Calculated properties

compound, space group, theory, result
Ca2Mg5P3N2, No. 139, r2SCAN, 3p orbital population per P atom (occupied states) 4.9; DOS-weighted average of E − EF over occupied P 3p states -1.38 eV; 2p orbital population per N atom (occupied states) 5.0; DOS-weighted average of E − EF over occupied N 2p states -2.23 eV
GaHTe, No. 8, r2SCAN+rVV10, "mh at 5° to [001] 1.6 m₀; m*h,b 2.2 m₀; m* of holes at 5° from the normal to (100) 2.3 m₀"
Mg4Zn5, No. 139, r2SCAN, spectral width of the indefinite-permittivity range 0.00 eV; mean imaginary part of the interband dielectric function from 800 to 2500 nm 65
Fe3Co5, No. 65, r2SCAN, electronic DOS at the Fermi energy 0.68 per eV per atom
TbNi5Ge3, No. 62, r2SCAN, worst-axis resistivity scaling figure of merit ρ0 × λ 38.7 ×10⁻¹⁶ Ω m²
Ti6Sn2Si, No. 189, r2SCAN, shear modulus of elasticity 62.9 GPa; E-modulus 161 GPa; Poisson's ratio 0.28; density ρ 5.70 g cm⁻³; hydrostatic bulk modulus 120 GPa; universal elastic anisotropy index 0.39
Tl2PbSiO4, No. 31, r2SCAN+rVV10, formation enthalpy -1.75 eV/atom
CsMg4AsP2, No. 123, r2SCAN+rVV10, effective mass of conduction electrons within the a–b plane 0.35 m₀; electron effective mass along [001] 0.40 m₀
Nb8Fe2PdSb4, I-42m, r2SCAN, 5s orbital population per Sb atom (occupied states) 1.4; DOS-weighted average of E − EF over occupied Sb 5s states -10.59 eV; 5p orbital population per Sb atom (occupied states) 3.5; DOS-weighted average of E − EF over occupied Sb 5p states -3.97 eV
TlBeB3O6, No. 33, r2SCAN, ⟨V_Bader⟩(Tl) 31.0 Å3; ⟨V_Bader⟩(Be) 1.4 Å3; ⟨V_Bader⟩(B) 1.6 Å3; ⟨V_Bader⟩(O) 16.0 Å3
CaCrNpO6, No. 15, r2SCAN shifted to the HSE06 gap, calculated excess of the optical onset over the energy gap 0.24 eV; threshold energy for direct absorption of 10 per micrometer 3.67 eV; direct optical absorption coefficient α at λ = 589 nm 0.00 per μm; photovoltaic efficiency limit of a 0.5 μm film from direct optical transitions 8.0 %
CoSnF4, No. 2, r2SCAN+U, formation enthalpy -2.37 eV/atom
YbPdAl2, No. 63, r2SCAN, bulk modulus B0 77 GPa
Ca2Ag3Cl8, No. 12, r2SCAN+rVV10, electron effective mass along [010] 1.7 m₀; electron effective mass me* at 19° to [101] 32 m₀
Pd2Cu5Ag, No. 139, r2SCAN, imaginary part of the dielectric constant due to interband transitions at 3 eV 9.3; imaginary part of the dielectric constant due to interband transitions at 5 eV 4.8
Rh2Ir7, No. 162, r2SCAN, volume per atom 14.1 Å³ per atom
CaAg3Au2, No. 12, r2SCAN, bare conduction-electron plasma energy Ep 5.14 eV; lowest principal unscreened plasma frequency 3.88 eV; energy of the lowest plasmon mode 7.41 eV; plasmonic figure of merit −ε′/ε″ at 633 nm 1.5; solar-weighted absorptance of an optically thick sample 25 %; daylight transmission at 10 nm thickness 40 %
BaSn2Te3, No. 26, r2SCAN+rVV10, average Ba Bader charge 1.36 e; average Sn Bader charge 0.64 e; average Te Bader charge -0.88 e
NaCrGeS3, No. 11, r2SCAN+rVV10, magnetic moment per atom 0.00 μ_B/atom
C16H10O2S, No. 2, r2SCAN+rVV10, nearest-neighbour bond length d(C–H) 1.08 Å; nearest-neighbour bond length d(C–O) 1.22 Å; minimum C–C interatomic distance 1.37 Å; nearest-neighbour bond length d(C–S) 1.74 Å
ScPtIn2, No. 63, r2SCAN, spectral width of the indefinite-permittivity range 0.00 eV; mean imaginary part of the interband dielectric function from 800 to 2500 nm 30
Ba2ZnTeS5, No. 36, r2SCAN+rVV10, density of states effective mass for electrons 1.3 m₀; 300 K effective density of conduction-band states NC 3.6e+19 cm^-3; energy separation to the next conduction band 0.20 eV; mh* 0.95 m₀; valence band DOS mass 1.8 m₀; valence band effective density of states Nv at 300 K 6.1e+19 cm^-3
Sc2Ti2CBi2, No. 139, r2SCAN, magnitude of CQ(Bi) 32.7 MHz; max. NQR freq. (Bi) 5.41 MHz
V5W4Al, P4/mmm, r2SCAN, Vzz(Al) -1.12 ×10²¹ V/m²; EFG asymmetry parameter η at the Al site 0.00; magnitude of CQ(Al) 3.98 MHz; max. NQR freq. (Al) 1.19 MHz
Cs2CoBr4Cl2, No. 71, r2SCAN+U+rVV10, average Cs Bader charge 0.85 e; average Co Bader charge 1.17 e; average Br Bader charge -0.43 e; average Cl Bader charge -0.58 e
Sc5Rh2, No. 15, r2SCAN, average Sc Bader charge 1.24 e; average Rh Bader charge -3.10 e
C14H12N6O6Zn, No. 14, r2SCAN+rVV10, 2p orbital population per N atom (occupied states) 3.3; barycentre of the filled part of the N 2p band referenced to the valence band edge Ev -4.88 eV; 1s orbital population per H atom (occupied states) 0.5; barycentre of the filled part of the H 1s band referenced to the valence band edge Ev -6.92 eV
RuAl8, No. 139, r2SCAN, Vzz(Ru) 2.07 ×10²¹ V/m²; EFG asymmetry parameter η at the Ru site 0.00; magnitude of CQ(Ru) 23.0 MHz; max. NQR freq. (Ru) 6.90 MHz
Rb2CdBr2Cl2, No. 139, r2SCAN+rVV10, formation enthalpy -1.80 eV/atom
Sc2ZrPdO, No. 123, r2SCAN, "optical dielectric constant (real part, 633 nm) 2.7; imaginary part of the dielectric constant at a wavelength of 633 nm 15"
NaRa4Sb3O12, No. 229, HSE06, calculated band gap including spin-orbit coupling 3.31 eV
NaTlMnBr4, No. 11, r2SCAN+U+rVV10, density of states effective mass for electrons 3.1 m₀; 300 K effective density of conduction-band states NC 1.4e+20 cm^-3; energy offset of the next same-spin conduction band 0.01 eV; mh* 2.4 m₀; valence band DOS mass 3.7 m₀; valence band effective density of states Nv at 300 K 1.8e+20 cm^-3